Within DFT-HSE06, one C atom replacing Si in the vicinity of the SiO$_2$/4H-SiC(1$\bar{1}$00) interface (0.3 Å into the 4H-SiC from interface 2, at a site bonded to 3 C + 1 O, Fermi level at the VBM of 4H-SiC, against graphite and Si) (remark: one site in one model; not checked against measurements) is found to have an E^f (q = +1) of 5.02 eV, an E^f (q = 0) of 5.20 eV, an E^f (q = -1) of 8.80 eV and an E^f (q = -2) of 12.29 eV.
Within rev-vdW-DF2, CHCHCHC adsorbed on Ir(111) with an N precoverage of 3.9 nm⁻² (1.03 nm² cell) (remark: this method missed its lab check on clean surfaces) is found to have a formation energy referenced to gas-phase CH$_4$ and H$_2$ of 4.38 eV and a coverage-induced change in adsorption energy from the clean surface (positive if weaker) of 0.84 eV.
Within DD-PBE0, the fluorine-on-oxygen substitutional defect in InGaZnO$_4$ (amorphous, low density, 5.53 g/cm³) (at an O site originally bonded to Zn at 1.82 Å, Ga at 1.90 Å, In at 2.21 Å, In at 2.49 Å, Fermi level at the conduction band minimum, against ½F2 and ½O2) (remark: a learned potential made the glass; not checked against measurements; one site in one model) is found to have a defect formation energy E^f[X^q] for q = +1 of 0.39 eV.
a Si vacancy near the interface of pseudomorphic Si on Si$_{0.75}$Ge$_{0.25}$(001) (2.1 Å into the Si0.75Ge0.25 from interface 1, at a site bonded to 4 Si, Fermi level at the VBM of Si0.75Ge0.25, against Si) was studied in HISS (remark: one site in one model; not checked against measurements), where its E^f (q = -2) equals 6.47 eV.
SiHI$_2$ on Si-terminated tetragonal WSi$_2$(112) in the presence of preadsorbed oxygen (12.9 × 10¹⁴ atoms/cm²) (1.24 nm² cell) was studied in rev-vdW-DF2 (remark: this method missed its lab check on clean surfaces; the surface itself rearranges; may include a further rebuilding of the surface), where its formation energy taking HI(g), SiH$_4$(g) and H$_2$(g) as reference states equals -1.99 eV.
Within RPBE//rev-vdW-DF2, CH$_3$O coadsorbed with acac on Rh(211) (acac preadsorbed at 1.7 nm⁻²) (1.78 nm² cell, acac: acetylacetonate) (remark: the same calculation in rev-vdW-DF2 missed its lab check on clean surfaces) is found to have a formation energy taking CH$_4$(g), H$_2$O(g) and H$_2$(g) as reference states of 1.20 eV.
Within DFT-r2SCAN, a Si vacancy near the interface of nitrided SiO2 on Si(110) (2.7 Å into the Si from interface 1, at a site bonded to 4 Si, Fermi level at the VBM of Si, against Si) (remark: one site in one model; the defect moves or rebonds away from this site; includes a wider rearrangement of the stack; its rebonding leaves an atom further out short of a bond; not checked against measurements) is found to have an E^f (q = 0) of 3.10 eV.
interstitial C near the interface of HfO2/SiO2 on Si(001) (model 2) (0.1 Å into the amorphous SiO2 from interface 3, the second interface of SiO2 with HfO2, bonded to 2 O + 1 Si at charge +2, bonded to 1 Hf + 1 O + 1 Si at charge -1, Fermi level at the VBM of Si, against graphite) was studied in HISS (remark: one site in one model; includes a wider rearrangement of the stack; not converged with the cell's size; not checked against measurements), where its E^f (q = +2) equals 2.59 eV and its E^f (q = +1) equals 3.32 eV.
Within DFT-HSE06, O-vacancy defect near the interface of an amorphous Y$_2$O$_3$ film on amorphous SiO$_2$ (3.0 Å into the amorphous SiO2 from interface 1, at a site bonded to 2 Si, Fermi level at the VBM of amorphous Y2O3, against O2 molecules) (remark: one site in one model; a nearby site is lower; a lower state of another sort isn't counted; includes a wider rearrangement of the stack; not converged with the cell's size; not checked against measurements) is found to have an E^f (q = +2) of 0.92 eV.
Within r2SCAN+rVV10//rev-vdW-DF2, CH$_2$C(CH)N adsorbed on Al/Cu-terminated η2-CuAl(001) (axes b < c < a) (remark: the same calculation in rev-vdW-DF2 missed its lab check; the surface itself rearranges) is found to have a formation energy taking CH$_4$(g), NH$_3$(g) and H$_2$(g) as reference states of 4.18 eV.
Within DFT-HSE06, a near-interface H_i at the Al$_{0.25}$Ga$_{0.75}$N(0001)/Al$_2$O$_3$ interface (5.1 Å into the amorphous Al2O3 from interface 1, the Ga face, (0001), of Al0.25Ga0.75N against Al2O3, bonded to 1 O at charge +1, bonded to 2 Al at charge -1, Fermi level at the VBM of Al0.25Ga0.75N, against H2 molecules) (remark: one site in one model; not checked against measurements) is found to have an E^f (q = +1) of -2.71 eV.
an O vacancy near the interface of amorphous ZrO2 on amorphous Al2O3 (0.0 Å into the amorphous Al2O3 from interface 1, at a site bonded to 2 Al + 1 Zr, Fermi level at the VBM of amorphous ZrO2, against O2 molecules) was studied in DFT-r2SCAN (remark: one site in one model; not converged with the cell's size; an unsure charge correction; not checked against measurements), where its E^f (q = +1) equals 2.54 eV.
interstitial O near the interface of HfO2 on Si(001) (0.9 Å into the Si from interface 2, the lower (001) face of Si against HfO2, bonded to 2 Si at charge 0, bonded to 2 Si at charge -2, Fermi level at the VBM of Si, against O2 molecules) was studied in DFT-r2SCAN (remark: one site in one model; the defect moves or rebonds away from this site; not checked against measurements), where its E^f (q = -2) equals -1.05 eV.
Within optB88-vdW//rev-vdW-DF2, CH3O adsorbed on Ru(0001) precovered with 9.8 O per nm² (1.02 nm² cell) (remark: the same calculation in rev-vdW-DF2 missed its lab check on clean surfaces) is found to have a formation energy taking CH$_4$(g), H$_2$O(g) and H$_2$(g) as reference states of 0.59 eV and a coverage-induced change in adsorption energy from the clean surface (positive if weaker) of 0.31 eV.
Within HISS, a vacancy on the Ga site near the interface of Al$_2$SiO$_5$ and GaN (0001) (1.5 Å into the GaN from interface 2, the N face, (000-1), of GaN against Al2SiO5, at a site bonded to 4 N, Fermi level at the VBM of GaN, against α-Ga) (remark: one site in one model; not converged with the cell's size; a hybrid's energy for a metal is a doubtful reference; not checked against measurements) is found to have an E^f (q = -3) of 14.95 eV.
Within RPBE//rev-vdW-DF2, SiH3SiH2SiH2 adsorbed on Si-terminated IrSi(011) (axes b < a < c) precovered with 4.4 PF3 per nm² (1.57 nm² cell) (remark: the same calculation in rev-vdW-DF2 missed its lab check on clean surfaces) is found to have a formation energy referenced to gas-phase SiH$_4$ and H$_2$ of 1.25 eV.
an Al vacancy near the interface of pseudomorphic Al$_{0.25}$Ga$_{0.75}$N on GaN(0001) (3.5 Å into the Al0.25Ga0.75N from interface 2, the N face, (000-1), of GaN against Al0.25Ga0.75N, at a site bonded to 4 N, Fermi level at the VBM of GaN, against fcc Al) was studied in DFT-HSE06 (remark: one site in one model; the defect moves or rebonds away from this site; a hybrid's energy for a metal is a doubtful reference; not checked against measurements), where its E^f (q = +4) equals 7.21 eV, its E^f (q = +3) equals 7.23 eV and its E^f (q = +2) equals 8.09 eV.
Within RPBE//rev-vdW-DF2, SiH$_3$ on Ru/Si-terminated CsCl-type RuSi(110) precovered with 12.3 F atoms per square nanometre (0.97 nm² cell) (remark: the same calculation in rev-vdW-DF2 missed its lab check on clean surfaces; the surface itself rearranges; the layer rearranges into a lower form than its reference; may include a further rebuilding of the surface) is found to have a formation energy referenced to gas-phase SiH$_4$ and H$_2$ of 0.50 eV and a coverage-induced change in adsorption energy from the clean surface (positive if weaker) of 1.32 eV.
Within DFT-HSE06, F on O's site in amorphous In-Ga-Zn oxide (In:Ga:Zn = 5:1:6) (at an O site originally bonded to Ga at 1.87 Å, Zn at 2.02 Å, Zn at 2.10 Å, Zn at 2.14 Å, Fermi level at the conduction band minimum, against ½F2 and ½O2) (remark: a learned potential made the glass; not checked against measurements; one site in one model; may include the glass's own relaxation; includes a lasting rearrangement of the glass) is found to have a defect formation energy E^f[X^q] for q = +1 of -1.59 eV.
Within r2SCAN+rVV10//rev-vdW-DF2, SiH2Cl adsorbed on Si-terminated NiSi2(111) precovered with 9.5 Cl per nm² (1.15 nm² cell) (remark: the same calculation in rev-vdW-DF2 missed its lab check on clean surfaces; the surface itself rearranges; the layer rearranges into a higher form than its reference, and a lower one may exist) is found to have a formation energy taking SiH$_4$(g), HCl(g) and H$_2$(g) as reference states of -0.21 eV and a coverage-induced change in adsorption energy from the clean surface (positive if weaker) of 1.43 eV.
Within RPBE//rev-vdW-DF2, adsorbed SiH$_2$Cl on the silicon-terminated (111) surface of CoSi$_2$ already bearing 1.8 PF$_3$ per square nanometer (1.12 nm² cell) (remark: the same calculation in rev-vdW-DF2 missed its lab check on clean surfaces) is found to have a formation energy taking SiH$_4$(g), HCl(g) and H$_2$(g) as reference states of -1.00 eV and a coverage-induced change in adsorption energy from the clean surface (positive if weaker) of 0.09 eV.
Within r2SCAN+rVV10//rev-vdW-DF2, CH$_2$_ad on the CoSi(100) facet terminated by both Co and Si and already bearing CH$_3$ at a surface density of 6.8 nm⁻² (1.17 nm² cell) (remark: the same calculation in rev-vdW-DF2 missed its lab check on clean surfaces; the layer rearranges into a higher form than its reference, and a lower one may exist; the slab's lower magnetic state isn't used) is found to have a formation energy referenced to gas-phase CH$_4$ and H$_2$ of 1.68 eV and a coverage-induced change in adsorption energy from the clean surface (positive if weaker) of 0.79 eV.
a molecule of O$_2$ occupying an interstice in an amorphous oxide of In and Zn in the atomic ratio 1:1 (at a site beside a void where it rests at charge 0 as a triplet O2 molecule, with O bonded to no metal, and O bonded to In at 2.41 Å, In at 2.62 Å, Fermi level at the conduction band minimum, against O2 gas) was studied in HISS (remark: a learned potential made the glass; not checked against measurements, and a related check on crystals missed; without dispersion; one site in one model), where its defect formation energy E^f[X^q] for q = 0 equals 1.38 eV, its defect formation energy E^f[X^q] for q = -1 equals 0.02 eV and its defect formation energy E^f[X^q] for q = -2 equals -0.30 eV.
Within DFT-HSE06, N-vacancy defect near the interface between Si$_3$N$_4$ and GaN(1$\bar{1}$00) (1.6 Å into the GaN from interface 2, at a site bonded to 4 Ga, Fermi level at the VBM of GaN, against N2 molecules) (remark: one site in one model; a charge may be bound only by the small cell; not checked against measurements) is found to have an E^f (q = -3) of 14.85 eV.